When substitutional As on the Si site adjacent to a Si monovacancy in 4H-CSi (on the hexagonal site of Si and the quasi-cubic site of Si, net spin 1 μB at charge -2 and 0 μB at charge -3, in a metastable form at charge -2) is calculated with DFT-r2SCAN (remark: such values missed their lab check), the free-to-bound emission linewidth at 0 K (hole capture in charge state -3) is 0.30 eV.

We ran HISS on substitutional Zr on the Y site in cubic O3Y2 in Ia-3, No. 206 (on the Y site with 6 O neighbours at a mean 2.28 Å, net spin 1 μB at charge 0 and 0 μB at charge -1, in a metastable form at charge -1) (remark: a lower electronic state was found; the host also self-traps holes; such values missed their lab check) and found that its free-to-bound emission linewidth at 0 K (hole capture in charge state -1) is 0.49 eV.

When N on O's site in hexagonal La2O3 in P-3m1 (net spin 2 μB at charge +3 and 1 μB at charge +2) is calculated with DFT-HSE06 (remark: one charge is never the lowest (negative U); such values missed their lab check), the PL FWHM (0 K, electron capture, initial charge +3) is 0.46 eV.

We ran DD-r²SCAN on W on Hf's site in HfO2 in Pca21 (net spin 1 μB at charge -5 and 0 μB at charge -6) (remark: one charge is never the lowest (negative U); the same atoms are lower as another defect; an unsure charge correction; such values missed their lab check) and found that its free-to-bound emission linewidth at 0 K (hole capture in charge state -6) is 0.42 eV.

We ran DFT-HSE06 on a Bi substitutional adjacent to a C substitutional in alpha-Ge (net spin 1 μB at charge 0 and 0 μB at charge -1) (remark: such values missed their lab check) and found that its free-to-bound emission linewidth at 0 K (hole capture in charge state -1) is 0.13 eV.

We ran HISS on a Ta interstitial in beta-N4Si3 (net spin 2 μB at charge +3 and 3 μB at charge +2) (remark: such values missed their lab check) and found that its PL FWHM (0 K, electron capture, initial charge +3) is 0.53 eV.

When substitutional Re on the Al site in alpha-Al2O3 (net spin 1 μB at charge -3 and 0 μB at charge -4) is calculated with HISS (remark: one charge is never the lowest (negative U); an unsure charge correction; such values missed their lab check), the free-to-bound emission linewidth at 0 K (hole capture in charge state -4) is 0.53 eV.

When a Tc substitutional in C in Fd-3m, No. 227 (net spin 2 μB at charge +1 and 1 μB at charge 0) is calculated with DD-r²SCAN (remark: such values missed their lab check), the PL FWHM (0 K, electron capture, initial charge +1) is 0.15 eV and the free-to-bound emission linewidth at 0 K (hole capture in charge state 0) is 0.15 eV.